Simulation summary

InSc₆S₄ (P2₁/m), neutral In self-interstitial (Inᵢ), 44-atom cell | r²SCAN+D3(BJ) | electronic density of states near the Fermi level (within about 0.4 eV): 0.555 states/eV per atom
GaAs(100) surface (P4₂/mnm), 13.8 Å film | HSEsol | E_vac − E_VBM: 5.52 eV [experiment: GaAs (F-43m): ionisation energy 5.54 eV ((100) face, average over various surface reconstructions)]
Tm₂Ba₃O₅Cl₂ (I4/mmm) | PBEsol | computed maximum bandgap in the neighbourhood of the Fermi energy: 1.895 eV | computed occupied-unoccupied gap: 0.172 eV
InPd₃ (Pm-3m), Sb dopant on a Pd site (Sb_{Pd}), 1 in 24 | r²SCAN (remark: doubtful) | substitution energy E_sub: -0.88 eV
SrCO₃ (Imm2), Si dopant on a C site (Si_{C}), 1 in 8 | PBEsol+D3(BJ) | computed maximum bandgap in the neighbourhood of the Fermi energy: 3.391 eV | computed occupied-unoccupied gap: 3.391 eV
Al₂NiSr(11-20) surface (R-3m), 8.3 Å film | r²SCAN | nearest-neighbor distance averaged over all atoms: 2.619 angstrom | film thickness t from the outermost nuclear positions: 6.899 angstrom | shortest nearest-neighbor distance: 2.345 angstrom
BeO (P4₂/mnm), Ge dopant on a Be site (Ge_{Be}), 1 in 16 | HSE06 (remark: doubtful: it includes the strain energy of another functional's geometry) | substitution energy E_sub: 7.55 eV
LaNi2O4 (I41/a), neutral O vacancy, 28-atom cell, from the pure elements | HSE06 (remark: doubtful: it includes the strain energy of another functional's geometry) | defect formation enthalpy ΔHf: 1.81 eV
Ca₅SrS₆(010) surface (C2/m), 18.1 Å film | r²SCAN+D3(BJ)-ATM | surface energy γ: 1.19 J/m^2
Zn₇V (Fm-3m), Mo dopant on a vanadium site (Mo_{V}), 1 in 4 | r²SCAN | substitution energy E_sub: -0.07 eV
RuThSi₃(100) surface (I4mm), 8.4 Å film | r²SCAN | electronic density of states near the Fermi level (within about 0.2 eV): 0.499 states/eV per atom
Ni₄CaSi₂ (I4/mcm) | PET-OMat-S (machine-learned potential) | mean atomic volume: 13.6 Å³/atom
V₈Ti₃Zr (P3m1) | r²SCAN | electronic density of states near the Fermi level (within about 0.4 eV): 1.799 states/eV per atom
FeSrCaBaO₆ (I-4) | r²SCAN (remark: doubtful) | energy relative to the composition-weighted average of Ba₂SrFeO₆ and Ca₂SrFeO₆ in their I4/m forms: 27.32 meV/atom
Cd2STe (Pmn21), neutral Cu interstitial, 32-atom cell, from the pure elements | WC (remark: doubtful: it includes the strain energy of another functional's geometry) | defect formation enthalpy ΔHf: 1.57 eV
Al₄InP₃Sb₂(11-20) surface (R3m), 4.1 Å film | WC | E_vac − E_VBM: 5.40 eV
In₈CuAgNi₂(110) surface (P422), 13.9 Å film | r²SCAN | electronic density of states near the Fermi level (within about 0.2 eV): 0.468 states/eV per atom
SnCd₂Ag₄GeS₈ (Pm) | evGW@r²SCAN | computed band-gap energy: 1.55 eV
SrFe2P4 (I4/mmm), neutral P-on-Fe antisite, 28-atom cell | r²SCAN | electronic density of states near the Fermi level (within about 0.4 eV): 0.464 states/eV per atom
BiMnCsCl₆ (P312), neutral Cl self-interstitial (Clᵢ), 27-atom cell | HSE06+SOC (remark: doubtful) | computed maximum bandgap in the neighbourhood of the Fermi energy: 1.717 eV
HgCd₃Te₄(11-20) surface (P3m1), 4.6 Å film | PET-OMAD-S+D3(BJ) (machine-learned potential) | surface energy γ: 0.40 J/m^2
Al₄Ta₂Ti₈C₅Cl (Cm), far pair | r²SCAN (remark: doubtful: the reference from which the result counts may be unsound) | pair association energy (negative favors association): 0.263 eV
YAcNa₂Se₄ (P2/m), Pb dopant on a Na site (Pb_{Na}) (site 1 of 2), 1 in 8 | rSCAN (remark: doubtful: it includes the strain energy of another functional's geometry) | substitution energy E_sub: 2.65 eV
Ni₄Zr₃Si₂ (P31m), neutral Zr vacancy (V_{Zr}), 27-atom cell, from the pure elements | r²SCAN | defect formation enthalpy ΔHf: 3.81 eV
HgSr₂O₂Br₂ (C2/m), In dopant on a Hg site (In_{Hg}), 1 in 4 | r²SCAN+D3(BJ)-ATM | net magnetic moment of the simulation cell (spin only): 1 Bohr magnetons | largest on-site spin moment: 0.201 Bohr magnetons
AlTi (R-3m) | EAM (force field) | mean atomic volume: 17.5 Å³/atom
RuCrO4 (Cmmm), (100) surface, 12.6 Å film | PBEsol (remark: doubtful) | electron work function: 5.35 eV
4H-Ag (P63/mmc), (11-20) surface, 8.6 Å film | r²SCAN+D3(BJ) | surface energy γ: 1.39 J/m^2 [experiment: Ag (Fm-3m): mean surface energy 1.14 J/m² (crystal-vapor)]
CsRbH2Br4 (I422) | PET-OMat-S (machine-learned potential) | incompressibility: 9 GPa
Sr2P (Fd-3m), (001) surface, 6.2 Å film | PBEsol | electronic density of states near the Fermi level (within about 0.2 eV): 0.823 states/eV per atom
AlZr₂Sc (P4/mmm) | PBEsol | C33: 136.7 GPa | C44: 68.71 GPa | ν_VRH: 0.268
InZnCsCl₆ (P312) | PBEsol (remark: without LO-TO splitting) | highest Γ-point phonon frequency: 270 cm^-1